At the r2SCAN meta-GGA level, the (110) surface of cubic Ho₂O₃ (top layer Ho, then Ho₃O₆, from the bulk band edges) (remark: 4f levels left out) shows an ionization energy of 5.19 eV.

At the HSE06 hybrid DFT level, the (110) surface of C20H28CoNa2O26 in P-1 (ending in HO3 over CH5O, from the bulk band edges) shows an ionization energy of 6.68 eV.

According to HSE06 hybrid DFT, the (0001) surface of Ru₂CaO₆ in P3̄1m, no. 162 (top layer half a layer of Ca, then 3 O, from the bulk band edges) has an ionization energy of 7.67 eV.

At the HSE06 hybrid DFT level, the (0001) surface of Y₆TeO₁₂ in R3̄, no. 148 (top layer 3 O, then 3 O and 3 Y, from the bulk band edges) shows an ionization energy of 7.24 eV.

According to HSE06 hybrid DFT, the (100) surface of Zr₂MnNaF₁₁ in C2/m, no. 12 (top layer half a layer of F, then F, from the bulk band edges) has an ionization energy of 8.60 eV.

According to HSE06 hybrid DFT, the (001) surface of Bi₂Si₂O₇ in C2/m, no. 12 (top layer half a layer of Bi, then 3 O, from the bulk band edges) has an ionization energy of 4.44 eV.

According to HSE06 hybrid DFT, the (001) surface of GeF₂ in P2₁2₁2₁, no. 19 (top layer F, then Ge, from the bulk band edges) has an ionization energy of 7.61 eV.

At the HSE06 hybrid DFT level, the (100) surface of Bi₂Ba₂O₅ in P2₁/c, no. 14 (top layer half a layer of O, then Bi, from the bulk band edges) shows an ionization energy of 5.30 eV.

At the HSE06 hybrid DFT level, the (100) surface of jeppeite (Ti₆K₂O₁₃) (top layer half a layer of O, then K, from the bulk band edges) shows an ionization energy of 6.94 eV.

At the r2SCAN meta-GGA level, the (001) surface of La3Ta2N5S2 in I4/mmm (ending in S over La, from the bulk band edges) shows an ionization energy of 5.31 eV.

According to r²SCAN+U, the (111) surface of CoCs₂F₆ in Fm3̄m, no. 225 (top layer Cs, then 3 F, from the bulk band edges) has an ionization energy of 7.49 eV.

At the r2SCAN meta-GGA level, the (110) surface of tetragonal zircon VBiO₄ (top layer 2 O, then BiV, from the bulk band edges) shows an ionization energy of 7.84 eV.

At the r2SCAN meta-GGA level, the (011) surface of MgSn2F6 in P21/c (ending in F over Sn, from the bulk band edges) shows an ionization energy of 7.35 eV.

At the HSE06 hybrid DFT level, the (100) surface of V₃InO₉ in C2/c, no. 15 (top layer half a layer of In, then O, from the bulk band edges) shows an ionization energy of 9.16 eV.

At the r²SCAN+U level, the (101̄1) surface of huntite-type TbFe₃B₄O₁₂ (top layer 2 O, then Fe, from the bulk band edges) (remark: 4f levels left out) shows an ionization energy of 7.54 eV.

According to HSE06 hybrid DFT, the (-112) surface of Y3NbO7 in P-1 (ending in O over O and O, from the bulk band edges) has an ionization energy of 7.40 eV.